First-principles data

BiAs (space group Fm-3m) by r2SCAN+rVV10 => current spin polarization P (majority minus minority) 0.00 %, root-mean-square band velocity at E_F 5.73 10⁵ m/s, lowest plasma frequency ω_p along any direction 1.04 eV, bulk resistivity times mean free path, ρ_0λ 297.8 10⁻¹⁶ Ω m², ρ_0λ along the optimal transport axis 297.8 10⁻¹⁶ Ω m², ρλ along the worst axis 297.8 10⁻¹⁶ Ω m²
V8Th5Sr2O32 (space group P-4) by r2SCAN => D_calc 5.99 g/cc, formation energy ΔE_cp relative to the most competing phases 11 meV atom⁻¹, cohesive energy 6.63 eV per atom
ScSbO4 (space group Pnc2) by r2SCAN => LTC in the direction of easiest heat flow at 300 K from the phonon Boltzmann equation at the r2SCAN level 19.22 W/mK, κ_lat/α_linear (r2SCAN, 300 K) 4.25 MW/m
TaGeAs (space group Pnma) by r2SCAN => K_0 153 GPa